compound; space group; method; cell volume per atom [Å³/atom]
FeSbSe; P21/c; hybrid DFT (HSE06); 17.6